Calculated properties

According to WC, marcasite-type iron diphosphide in Pnnm (remark: doubtful) has a hole effective mass (harmonic mean over directions) of 3.190 m₀. At the PBEsol level, KBiO₂ in R3̄m (external pressure of 2.5 GPa) (remark: doubtful) shows a hole effective mass (harmonic mean over directions) of 2.039 m₀. According to PBEsol, In₂GaAlO₆ in R3 has a hole effective mass (harmonic mean over directions) of 1.679 m₀, an isotropic shear modulus μ (Hill approximation) of 86.71 GPa, an isotropic Young's modulus in the Voigt–Reuss–Hill (VRH) scheme of 223.9 GPa, an elastic stiffness constant C11 of 348.1 GPa and an elastic stiffness constant C12 of 157.2 GPa. According to r2SCAN, Ba₂AlNbO₆ (barium aluminum niobate) in Fm3̄m has a hole effective mass (harmonic mean over directions) of 1.204 m₀. According to r2SCAN+D3(BJ)-ATM+SOC, cubic sodium tantalate in Pm3̄m (remark: doubtful) has a hole effective mass (harmonic mean over directions) of 1.595 m₀. At the PBE+D3(BJ) level, W₂Mo₂Se₅Te₃ in P3m1 (remark: doubtful: the gap is so narrow that the bands may be inverted) shows a hole effective mass (harmonic mean over directions) of 1.178 m₀. At the r2SCAN level, Y₂GeSiO₇ in Cm (ε = +3% along [001], all other strain components zero) (remark: doubtful) shows a hole effective mass (harmonic mean over directions) of 3.513 m₀. At the PBEsol level, SO₂ (sulphur dioxide) in P4₁2₁2 (remark: doubtful) shows a hole effective mass (harmonic mean over directions) of 1.891 m₀. At the PBEsol level, Ba₃HfZr₂O₉ in Cmmm (ε_biax = +1.5% in the (001) plane) (remark: doubtful) shows a hole effective mass (harmonic mean over directions) of 1.201 m₀. At the PBEsol level, LuInGa₂O₆ in R3 shows a hole effective mass (harmonic mean over directions) of 1.966 m₀. According to PBE+D3(BJ), NbSe₂Br₂ in C2/m has a hole effective mass (harmonic mean over directions) of 1.671 m₀. At the r2SCAN level, Hf₃ZrSe₈ in P4̄2m (remark: doubtful) shows a hole effective mass (harmonic mean over directions) of 0.587 m₀.